DFT results

At the revTPSS level, an As(N) center (site 2 of 3) in Zr6CN5 (space group C2/m) (20% As doping) shows a density of states within about 0.4 eV of the Fermi level of 0.293 states/eV per atom.

According to DFT (PBEsol), Sc4Pd2AgIn (space group R-3m) has a density of states within about 0.4 eV of the Fermi level of 0.816 states/eV per atom.

According to r2SCAN meta-GGA, a Cr(Cu) center in PtCu3 (space group Pm-3m) (1 of 24 replaced) has a density of states within about 0.4 eV of the Fermi level of 0.428 states/eV per atom, a spin polarisation near the Fermi level of 14.35 %, a net spin moment of the cell of 3.593 μB and a largest spin moment on one atom of 3.283 μB.

According to MS0, La2Pd4Ga3Al (space group P-4m2) has a density of states within about 0.4 eV of the Fermi level of 0.655 states/eV per atom.

According to HSE06 hybrid DFT, a Br(Se) center in a sheet of NbWS3Se (1 of 6 replaced) has a density of states within about 0.4 eV of the Fermi level of 0.264 states/eV per atom.

At the DFT-LDA level, a neutral In vacancy (site 3 of 5) in In5AlN5As (space group P1) (24-atom cell) (remark: doubtful: a missing or small moment may come from starting with too little spin, or none) shows a density of states within about 0.4 eV of the Fermi level of 0.326 states/eV per atom.

At the vdW-DF-C09 level, PdAgTl2Cl6 (space group I4/m) shows a density of states within about 0.4 eV of the Fermi level of 0.222 states/eV per atom.

At the r2SCAN+D3(BJ)-ATM level, Cl substituting for S in lautite (CuAsS) (space group Pnma) (1 in 8) shows a density of states within about 0.4 eV of the Fermi level of 0.200 states/eV per atom.

At the HISS level, a neutral Sn(i) center in NiAu4Cu3Sn4 (space group Pmmm) (supercell size: 24 atoms) shows a density of states within about 0.4 eV of the Fermi level of 0.279 states/eV per atom.

According to DFT (PBEsol), a Cd(Ag) center in Sc3AgIn2 (space group P-3m1) (1 of 6 replaced) has a density of states within about 0.4 eV of the Fermi level of 0.822 states/eV per atom.

At the r2SCAN meta-GGA level, an As(Si) center in tetragonal YSi2 (1 of 20 replaced) shows a density of states within about 0.4 eV of the Fermi level of 0.410 states/eV per atom.

According to DFT (PBEsol), VGa2 (space group Fddd) has a density of states within about 0.4 eV of the Fermi level of 0.790 states/eV per atom.